Q: What does r2SCAN+rVV10 and r2SCAN give for ordered Mg0.8Cd0.2Se (space group P3m1) (remark: signs depend on the cell's orientation)?
A: The piezoelectric strain coefficient (d15) is 10.7 pC/N, the piezoelectric strain coefficient (d22) is -0.3 pC/N, the piezoelectric strain coefficient (d31) is 5.0 pC/N and the piezoelectric strain coefficient (d33) is -10.5 pC/N.

Task: estimate the r²SCAN result for ZnBe3Se4 (space group P-43m) (remark: signs depend on the cell's orientation).
Answer: piezoelectric strain coefficient (d14) -3.0 pC/N

Task: estimate the r2SCAN+rVV10 and r2SCAN result for ZnGa2Te2S2 (space group P1) (remark: signs depend on the cell's orientation).
Answer: piezoelectric strain coefficient (d21) -0.5 pC/N, piezoelectric strain coefficient (d22) 0.6 pC/N, piezoelectric strain coefficient (d23) 0.0 pC/N, piezoelectric strain coefficient (d24) -0.7 pC/N, piezoelectric strain coefficient (d25) -1.9 pC/N and piezoelectric strain coefficient (d26) 1.1 pC/N

Task: estimate the r²SCAN result for La3YSc4O12 (space group Pm) (remark: signs depend on the cell's orientation).
Answer: piezoelectric strain coefficient (d31) 0.5 pC/N, piezoelectric strain coefficient (d32) 0.0 pC/N, piezoelectric strain coefficient (d33) -1.3 pC/N and piezoelectric strain coefficient (d35) -0.7 pC/N

Q: What does r²SCAN give for Cu2Ga2SeS3 (space group C2) (remark: signs depend on the cell's orientation)?
A: The piezoelectric strain coefficient (d34) is 1.2 pC/N and the piezoelectric strain coefficient (d36) is 0.2 pC/N.

Task: estimate the r²SCAN result for γ-manganese tetraphosphide (remark: signs depend on the cell's orientation).
Answer: piezoelectric strain coefficient (d31) -0.4 pC/N, piezoelectric strain coefficient (d32) -0.1 pC/N, piezoelectric strain coefficient (d33) 0.1 pC/N and piezoelectric strain coefficient (d35) -0.7 pC/N

Q: What does r2SCAN+U and HSE06 give for Ca2MnVO7 (space group Cm) (remark: signs depend on the cell's orientation)?
A: The piezoelectric strain coefficient (d11) is 7.8 pC/N, the piezoelectric strain coefficient (d12) is -1.7 pC/N, the piezoelectric strain coefficient (d13) is -3.6 pC/N, the piezoelectric strain coefficient (d15) is -3.6 pC/N, the piezoelectric strain coefficient (d24) is 1.8 pC/N and the piezoelectric strain coefficient (d26) is -2.2 pC/N.

Task: estimate the r2SCAN+rVV10 and r2SCAN result for Cu2In2Te3S (space group C2) (remark: signs depend on the cell's orientation).
Answer: piezoelectric strain coefficient (d34) 3.0 pC/N and piezoelectric strain coefficient (d36) 1.0 pC/N

Q: What does r2SCAN+U and HSE06 give for MgVSiO5 (space group P1) (remark: signs depend on the cell's orientation)?
A: The piezoelectric strain coefficient (d11) is -1.5 pC/N, the piezoelectric strain coefficient (d12) is 3.2 pC/N, the piezoelectric strain coefficient (d13) is -3.6 pC/N, the piezoelectric strain coefficient (d14) is 4.1 pC/N, the piezoelectric strain coefficient (d15) is 0.3 pC/N and the piezoelectric strain coefficient (d16) is 5.0 pC/N.

Q: What does r²SCAN give for MnAlSi (space group I4mm) (remark: signs depend on the cell's orientation)?
A: The piezoelectric strain coefficient (d15) is 3.9 pC/N, the piezoelectric strain coefficient (d31) is 2.1 pC/N and the piezoelectric strain coefficient (d33) is -8.3 pC/N.

Task: estimate the r²SCAN result for Na2PtS2 (space group Cmc21) (remark: signs depend on the cell's orientation).
Answer: piezoelectric strain coefficient (d15) -6.3 pC/N, piezoelectric strain coefficient (d24) -3.3 pC/N, piezoelectric strain coefficient (d31) -0.1 pC/N, piezoelectric strain coefficient (d32) 0.6 pC/N and piezoelectric strain coefficient (d33) 1.0 pC/N

Q: What does r²SCAN give for SrAg2SiSeS3 (space group P1) (remark: signs depend on the cell's orientation)?
A: The piezoelectric strain coefficient (d31) is 3.2 pC/N, the piezoelectric strain coefficient (d32) is -4.5 pC/N, the piezoelectric strain coefficient (d33) is 0.1 pC/N, the piezoelectric strain coefficient (d34) is -12.9 pC/N, the piezoelectric strain coefficient (d35) is 6.6 pC/N and the piezoelectric strain coefficient (d36) is -0.4 pC/N.

Task: estimate the r2SCAN+U and HSE06 result for MnInCr2O6 (space group P1) (remark: signs depend on the cell's orientation).
Answer: piezoelectric strain coefficient (d21) -0.5 pC/N, piezoelectric strain coefficient (d22) 0.8 pC/N, piezoelectric strain coefficient (d23) -0.7 pC/N, piezoelectric strain coefficient (d24) 0.3 pC/N, piezoelectric strain coefficient (d25) 1.2 pC/N and piezoelectric strain coefficient (d26) 4.4 pC/N

Q: What does r2SCAN+rVV10 and r2SCAN give for Mg3HgSe4 (space group P-43m) (remark: signs depend on the cell's orientation)?
A: The piezoelectric strain coefficient (d14) is 11.6 pC/N.

Q: What does r2SCAN+rVV10 and r2SCAN give for ordered HfSe1.5S1.5 (space group Pm) (remark: signs depend on the cell's orientation)?
A: The piezoelectric strain coefficient (d11) is 2.5 pC/N, the piezoelectric strain coefficient (d12) is -0.1 pC/N, the piezoelectric strain coefficient (d13) is -0.8 pC/N, the piezoelectric strain coefficient (d15) is 1.2 pC/N, the piezoelectric strain coefficient (d24) is 2.5 pC/N and the piezoelectric strain coefficient (d26) is 0.0 pC/N.

Task: estimate the r²SCAN result for BaSrAg2Se2F2 (space group P4mm) (remark: signs depend on the cell's orientation).
Answer: piezoelectric strain coefficient (d15) -5.1 pC/N, piezoelectric strain coefficient (d31) -2.1 pC/N and piezoelectric strain coefficient (d33) 2.9 pC/N

Q: What does r²SCAN give for La6Ge2RuS14 (space group P3) (remark: signs depend on the cell's orientation)?
A: The piezoelectric strain coefficient (d11) is 0.0 pC/N, the piezoelectric strain coefficient (d14) is 1.1 pC/N, the piezoelectric strain coefficient (d15) is 5.7 pC/N, the piezoelectric strain coefficient (d22) is -0.4 pC/N, the piezoelectric strain coefficient (d31) is 6.7 pC/N and the piezoelectric strain coefficient (d33) is -10.9 pC/N.

Q: What does r2SCAN and HSE06 give for Gd3Y5O12 (space group P1) (remark: signs depend on the cell's orientation)?
A: The piezoelectric strain coefficient (d11) is 0.1 pC/N, the piezoelectric strain coefficient (d12) is 0.0 pC/N, the piezoelectric strain coefficient (d13) is 0.0 pC/N, the piezoelectric strain coefficient (d14) is 0.0 pC/N, the piezoelectric strain coefficient (d15) is 0.1 pC/N and the piezoelectric strain coefficient (d16) is 0.0 pC/N.

Q: What does r2SCAN+rVV10 and r2SCAN give for bromine nitrate (space group P212121) (remark: signs depend on the cell's orientation)?
A: The piezoelectric strain coefficient (d14) is 0.9 pC/N, the piezoelectric strain coefficient (d25) is 1.8 pC/N and the piezoelectric strain coefficient (d36) is -19.1 pC/N.

Task: estimate the r2SCAN+rVV10 and r2SCAN result for HgAsP (space group R3m) (remark: signs depend on the cell's orientation).
Answer: piezoelectric strain coefficient (d15) -2.5 pC/N, piezoelectric strain coefficient (d22) 1.2 pC/N, piezoelectric strain coefficient (d31) -0.4 pC/N and piezoelectric strain coefficient (d33) 2.9 pC/N

Q: What does r²SCAN give for zinc-blende BeS (space group F-43m) (remark: signs depend on the cell's orientation)?
A: The piezoelectric strain coefficient (d14) is -2.7 pC/N.

Task: estimate the r2SCAN+rVV10 and r2SCAN result for BiSnBS4 (space group P21) (remark: signs depend on the cell's orientation).
Answer: piezoelectric strain coefficient (d14) 1.1 pC/N, piezoelectric strain coefficient (d16) -7.4 pC/N, piezoelectric strain coefficient (d21) -7.4 pC/N, piezoelectric strain coefficient (d22) 3.1 pC/N, piezoelectric strain coefficient (d23) -2.2 pC/N and piezoelectric strain coefficient (d25) 26.7 pC/N

Q: What does r2SCAN+U and HSE06 give for YBi2MnO6 (space group P1) (remark: signs depend on the cell's orientation)?
A: The piezoelectric strain coefficient (d31) is -1.3 pC/N, the piezoelectric strain coefficient (d32) is -4.7 pC/N, the piezoelectric strain coefficient (d33) is 16.7 pC/N, the piezoelectric strain coefficient (d34) is 6.2 pC/N, the piezoelectric strain coefficient (d35) is -11.6 pC/N and the piezoelectric strain coefficient (d36) is -1.6 pC/N.

Q: What does r²SCAN give for sinoite (disilicon dinitride oxide) (remark: signs depend on the cell's orientation)?
A: The piezoelectric strain coefficient (d15) is 2.6 pC/N, the piezoelectric strain coefficient (d24) is 0.9 pC/N, the piezoelectric strain coefficient (d31) is 0.8 pC/N, the piezoelectric strain coefficient (d32) is 0.4 pC/N and the piezoelectric strain coefficient (d33) is -1.1 pC/N.

Task: estimate the r²SCAN result for kappa-gallium oxide (remark: signs depend on the cell's orientation).
Answer: piezoelectric strain coefficient (d15) 15.3 pC/N, piezoelectric strain coefficient (d24) 2.9 pC/N, piezoelectric strain coefficient (d31) 0.2 pC/N, piezoelectric strain coefficient (d32) -3.6 pC/N and piezoelectric strain coefficient (d33) 4.6 pC/N

Q: What does r2SCAN+rVV10 and r2SCAN give for 3R-MoSeS (space group R3m) (remark: signs depend on the cell's orientation)?
A: The piezoelectric strain coefficient (d15) is 4.7 pC/N, the piezoelectric strain coefficient (d22) is -3.4 pC/N, the piezoelectric strain coefficient (d31) is -0.3 pC/N and the piezoelectric strain coefficient (d33) is 8.3 pC/N.

Task: estimate the r²SCAN result for Ag3TiF7 (space group R3m) (remark: signs depend on the cell's orientation).
Answer: piezoelectric strain coefficient (d15) -2.4 pC/N, piezoelectric strain coefficient (d22) -7.0 pC/N, piezoelectric strain coefficient (d31) -0.9 pC/N and piezoelectric strain coefficient (d33) 2.5 pC/N

Task: estimate the r²SCAN result for strontium dialuminate (space group Pmn21) (remark: signs depend on the cell's orientation).
Answer: piezoelectric strain coefficient (d15) 6.6 pC/N, piezoelectric strain coefficient (d24) 26.1 pC/N, piezoelectric strain coefficient (d31) -1.2 pC/N, piezoelectric strain coefficient (d32) -1.7 pC/N and piezoelectric strain coefficient (d33) 17.9 pC/N

Q: What does r²SCAN give for KMgBO3 (space group P213) (remark: signs depend on the cell's orientation)?
A: The piezoelectric strain coefficient (d14) is 3.0 pC/N.

Task: estimate the r²SCAN result for Zn3Ga2Se6 (space group R3) (remark: signs depend on the cell's orientation).
Answer: piezoelectric strain coefficient (d11) 0.7 pC/N, piezoelectric strain coefficient (d14) 0.9 pC/N, piezoelectric strain coefficient (d15) -2.2 pC/N, piezoelectric strain coefficient (d22) 0.0 pC/N, piezoelectric strain coefficient (d31) -0.7 pC/N and piezoelectric strain coefficient (d33) -0.4 pC/N

Task: estimate the r2SCAN+rVV10 and r2SCAN result for AlPSe3S (space group P1) (remark: signs depend on the cell's orientation).
Answer: piezoelectric strain coefficient (d11) 2.0 pC/N, piezoelectric strain coefficient (d12) 2.1 pC/N, piezoelectric strain coefficient (d13) -2.1 pC/N, piezoelectric strain coefficient (d14) -0.8 pC/N, piezoelectric strain coefficient (d15) 1.4 pC/N and piezoelectric strain coefficient (d16) 1.0 pC/N

Task: estimate the r²SCAN result for ordered Cd0.5Zn0.5S (space group Pmn21) (remark: signs depend on the cell's orientation).
Answer: piezoelectric strain coefficient (d15) 6.7 pC/N, piezoelectric strain coefficient (d24) 7.6 pC/N, piezoelectric strain coefficient (d31) 2.6 pC/N, piezoelectric strain coefficient (d32) 3.3 pC/N and piezoelectric strain coefficient (d33) -6.1 pC/N